optPBE-vdW run on trigonal ordered Zr0.25Ti0.75V2 (space group P3m1), Mg at the Ti position (next to 1 Ti, 12 V and 3 Zr), 1 out of 9 (remark: doubtful: it includes the strain energy of another functional's geometry) finished: substitutional energy = 0.7 eV
PET-OMat-S (machine-learned potential) run on Sc4Hf3ZrIr4Co4 (space group P-43m) finished: Voigt–Reuss–Hill shear modulus = 67.26 GPa, VRH Young's modulus = 176.0 GPa, highest Γ-point phonon frequency of the simulation cell = 282.2 1/cm, energy relative to the composition-weighted average of ScHfIrCo and ScZrIrCo in their F-43m forms = 0.287 meV atom⁻¹, νH = 0.308, vL (polycrystal) = 4.637 km/s
AM05 run on Au3Ag8 (space group C2/m), (100) surface, 13.1 Å film finished: DOS within ~0.2 eV of EF = 0.282 states/eV per atom
HSE06+D3(BJ) run on trigonal ordered W0.5Mo0.5Se1.5Te0.5 (space group P-3m1), As at the Se position (site 1 of 3), 1 out of 24 finished: computed energy gap between occupied and unoccupied states = 0.000 eV
HISS run on monoclinic TlAsSe3(100) surface (space group P2_1), film thickness 14.3 Å (remark: doubtful: it includes the strain energy of another functional's geometry) finished: γ_surf = 0.3 J/m²
r2SCAN meta-GGA run on hexagonal RbAlPH (space group P6_3mc), Si at the P position, 1 out of 18 finished: substitutional energy = 2.6 eV
r2SCAN meta-GGA run on cubic perovskite strontium ferrate(IV), vanadium at the Fe position, 1 out of 7 finished: substitutional energy = -4.2 eV
DFT (PBEsol) run on hexagonal Sc6NiPt3Cu6 (space group P-6) finished: cell volume per atom = 16 Å³ per atom
r2SCAN meta-GGA run on cubic TiRhCuSn (space group F-43m), Zr at the Ti position, 1 out of 8 finished: unit-cell parameter a = 6.286 Å, mean dopant–neighbour distance over the 8 closest atoms = 2.797 Å, ΔV_atom/V_atom = 1.207 %
DFT (PBEsol) run on orthorhombic CoPd5(100) surface (space group Cmmm), film thickness 7.6 Å finished: mean nearest-neighbour (NN) spacing = 2.596 Å, separation of the film's two opposite outermost atomic planes = 5.726 Å, shortest interatomic distance = 2.524 Å
PET-OMAD-S (machine-learned potential) run on Ga7AlAs8 (space group Fmm2), Zn substituting for Ga (site 2 of 3), 1 in 14 finished: substitutional energy = 0.5 eV
rev-vdW-DF2 run on orthorhombic VIrRh4 (space group Cmmm) finished: computed band-gap energy = 0.0 eV